sapphire (Al₂O₃), pair made of a C-for-O substitution and H at an interstitial site, charge state +1 / r²SCAN (remark: such values missed their lab check) / ΔEB(O 1s) w.r.t. perfect bulk (initial-state approx., 1 atom, 1.8 Å from defect center): 2.03 eV / initial-state O 1s core-level binding-energy shift relative to the perfect crystal, averaged over 2 atoms 2.3 Å from the defect center: 0.24 eV / ΔEB(O 1s) w.r.t. perfect bulk (initial-state approx., 1 atom, 2.5 Å from defect center): 0.38 eV / oxygen 1s initial-state core-level shift (CLS) in binding energy with respect to the pristine crystal, for the one atom with the lower value among 2 inequivalent types 2.7 Å from the center of the defect: 0.24 eV / initial-state O 1s core-level binding energy shift relative to the pristine crystal for an atom 2.7 Å from the defect center (higher value of 2 inequivalent site types at that distance): 0.44 eV / ΔEB(O 1s) w.r.t. perfect bulk (initial-state approx., 1 atom, 2.8 Å from defect center): 0.37 eV
baddeleyite-type HfO₂, interstitial O, charge state -2 / r²SCAN (remark: such values missed their lab check) / ΔEB(O 1s) w.r.t. perfect bulk (initial-state approx., 1 atom, 2.7 Å from defect center): -0.32 eV / ΔEB(O 1s) w.r.t. perfect bulk (initial-state approx., 1 atom, 2.9 Å from defect center): -0.34 eV / ΔEB(O 1s) w.r.t. perfect bulk (initial-state approx., 1 atom, 3.0 Å from defect center): -0.42 eV / ΔEB(O 1s) w.r.t. perfect bulk (initial-state approx., 1 atom, 3.1 Å from defect center): -0.31 eV / ΔEB(O 1s) w.r.t. perfect bulk (initial-state approx., 1 atom, 4.1 Å from defect center): -0.54 eV / ΔEB(O 1s) w.r.t. perfect bulk (initial-state approx., 1 atom, 4.5 Å from defect center): -0.67 eV